| Crystal | System | Functional | Remark | Stable charge state throughout the Ge band gap [e] |
|---|---|---|---|---|
| Ge dangling bond backed by Ge_2O, with added NH2, in the interface region of GeO2 on a Ge(001) substrate | 0.8 Å deep in Ge, measured from interface 1 | DFT (r2SCAN) | one site in one model; shallow levels aren't counted; a lower structure may be missing; the passivant also bonds to other atoms; its depth differs with its charge | 0.00 |